First-principles data

HSE06 hybrid DFT gives interstitial F in orthorhombic HfO2 (hafnia) (space group Pca2_1) (μi = μi(pure element) for every species) (remark: a lower state may be missing; not checked against measurements) a formation energy with Fermi level in mid gap of -1.32 eV, a most stable charge with Fermi level in mid gap of -1 e, a formation energy with Fermi level at valence band top (charge +1) of -1.74 eV and a formation energy with Fermi level at valence band top (charge -1) of 1.72 eV.
HSE06 hybrid DFT predicts that a Zr-on-Ge substitution in triclinic Ge4Se3S (space group P-1) (ordered alloy, Wyckoff site 2i with 1 S and 2 Se neighbors at an average distance of 2.53 Å, chemical potentials of the pure elements) (remark: a lower state may be missing; a hybrid suits this metal reservoir poorly; not checked against measurements) has a formation energy with Fermi level in mid gap of -1.79 eV, a most stable charge with Fermi level in mid gap of 1 e, a formation energy with Fermi level at valence band top (charge +2) of -3.05 eV, a formation energy with Fermi level at valence band top (charge +1) of -2.52 eV and a formation energy with Fermi level at valence band top (charge 0) of -1.32 eV.
ωB97X-D3(BJ) gives the gas-phase reaction Rh(Me-amd)(CO) + NH3 → RhH(Me-amd)(NH2)(CO) (Me-amd: N,N'-dimethylacetamidinate) (remark: a species has a lower, rearranged form) a Hirshfeld charge on the Rh in the product of 0.41 e.
PBE0-D3(BJ) gives the gas-phase reaction Zr(NHMe)(OMe)3 → ZrH(OMe)3 + HN=CH2 a magnitude of the transition state's imaginary frequency of 98 cm-1, a C-H distance in the transition state (breaking bond) of 2.191 Å, a Zr-N distance in the transition state (breaking bond) of 2.463 Å and a Zr-H distance in the transition state (forming bond) of 1.921 Å.
r²SCAN+rVV10//rev-vdW-DF2 predicts that the C2H5* → C2H4* + H* step on the Si-terminated IrSi(011) slab (axes b < a < c) (remark: the same calculation in rev-vdW-DF2 missed its lab check) has an activation barrier from the adsorbed reactant of 1.37 eV.
RPBE//rev-vdW-DF2 predicts that *MoO(HCl)NCl3 → *MoONCl3 + *HCl on β-Mo2N(001) (Mo/N-terminated) (remark: only an estimate, as no saddle converged; the top lies below the separated reactants or products) has an activation barrier from the adsorbed reactant of -0.03 eV.
PBEsol + non-self-consistent spin-orbit coupling on rescaled r²SCAN geometries predicts that cubic ZrN (zirconium mononitride) (space group Fm-3m) (remark: not checked against measurements) has a bulk ballistic conductance per area at 300 K (along [001]) of 1.05 ×10¹⁵ S/m².
harmonic transition-state theory on optB88-vdW//rev-vdW-DF2 gives the reaction dmap* + HI* → Hdmap* + I* on Ni(111) (Hdmap: 1-dimethylamino-2-propanol, dmap: 1-dimethylamino-2-propoxide) (remark: the same calculation in rev-vdW-DF2 missed its lab check on barriers; the path may rise further; only an estimate, as no saddle converged) a log10 of the forward rate constant in s⁻¹ (200 °C, per site at unit coverages) of 7.3, a log10 of the forward rate constant in s⁻¹ (300 °C, per site at unit coverages) of 8.2, a log10 of the forward rate constant in s⁻¹ (400 °C, per site at unit coverages) of 8.9 and a log10 of the backward rate constant in s⁻¹ (300 °C, per site at unit coverages) of -1.4.
ωB97M-V//ωB97X-D3(BJ) predicts that gaseous WO2(NH2)2 (name: diamidodioxotungsten) (remark: not checked against measurements) has a vertical ionization energy of 10.06 eV, an adiabatic ionization energy of 9.91 eV, an adiabatic electron affinity of 0.72 eV and an anion vertical detachment energy of 2.20 eV.
ωB97M-V//ωB97X-D3(BJ) gives the gas-phase dissociation RhCp(CO)(PF3)⁺ → Rh(CO)(PF3)⁺ + Cp (remark: not checked against measurements) a dissociation energy at 0 K of 4.00 eV.
ωB97M-V//r²SCAN+rVV10 predicts that the reaction N-H* + MoO2(acac)2 → N-MoO2(acac)* + Hacac (MoO2(acac)2 = bis(acetylacetonato)dioxomolybdenum) on a-Si3N4 with 4.3 NH2/nm² and 4.3 NH/nm² (supercell area of 2.33 nm²) (remark: r2SCAN+rVV10 missed its lab check on barriers; a lower path may exist; its edge-sharing tetrahedra may be unusually reactive; one patch of a glass that a learned potential made; the slab has a lower form) has a transition-state energy (relative to the separated reactants) of -0.49 eV.
ωB97M-V//ωB97X-D3(BJ) predicts that AlCl3(NH3)⁺ → Cl⁺ + AlCl2(NH3) in the gas phase (remark: not checked against measurements) has a dissociation energy at 0 K of 8.14 eV.
HSE06 on r²SCAN geometries gives a Zn atom (neighbours O at 1.92, 1.97 and 2.04 Å; H at 1.67 Å; nearest metal In at 3.07 Å; 1.67 Å from the defect) at an O vacancy holding one H (charge -1; as H on metal; the missing O was bonded to 3 In and 1 Zn; nearest metals Zn at 1.9 Å, In at 2.2 Å, In at 2.6 Å, In at 3.1 Å and Zn at 3.7 Å) in amorphous In-Ga-Zn-O (In:Ga:Zn = 1:1:2) (remark: such values missed their lab check; a learned potential made the glass; metals trap two of the electrons, and in HSE06 such forms are almost never as stable as charge +1; includes a lasting rearrangement of the glass) a quadrupole coupling C_Q of ⁶⁷Zn of -16.4 MHz and a field-gradient asymmetry η of 0.20.
r²SCAN+rVV10 gives silicon atom replacing hafnium in a free-standing 1T-HfS2 monolayer (remark: a lower bound, as the guest's own compounds aren't counted; not checked against measurements) a formation energy when neutral (Hf-rich, with Si from diamond-structure Si) of 4.32 eV and a formation energy when neutral (S-rich, with Si from diamond-structure Si) of -0.89 eV.
r²SCAN + transition-state theory predicts that amorphous indium gallium zinc oxide (In:Ga:Zn = 1:3:2 in atomic ratio) with interstitial hydrogen (remark: a learned potential made the glass; the activation energy is too high, to judge by measurements) has a standard deviation over samples of the activation energy of the defect's diffusivity (charge +1, 100 to 400 °C) of 0.18 eV.
HSE06 hybrid DFT gives nitrogen incorporated in place of oxygen in an amorphous oxide of In, Ga and Zn in the atomic ratio 4:2:3 (O position with an original first shell of Ga at 1.80 Å, Zn at 1.89 Å and In at 2.14 Å, EC − EF = 0, w.r.t. ½N2 and ½O2) (remark: a learned potential made the glass; not checked against measurements, and a related check on crystals missed; a single hole may be bound too weakly; one site in one model) a formation energy (charge 0) of 4.89 eV.